## amorphous Al₂O₃ on (-201) β-Ga₂O₃, O atom (bonded to 3 Al at 1.76 to 2.04 Å; 1.7 Å from the defect's centre; 3.5 Å into the amorphous Al2O3 from the interface) at an O vacancy (charge +2; 1.9 Å into the amorphous Al2O3 from the interface) in a stack
PBEsol ΔSCF on HSE06 geometries results
remark: atoms' shifts narrowly missed their lab check; one small model of the interface; the glass has partly ordered
O 1s BE shift vs. the same atom without the defect: 1.60 eV
O 1s initial-state shift referenced to the same atom without the defect: 1.67 eV
final-state contribution to the O 1s core-level shift relative to the same atom without the defect: -0.07 eV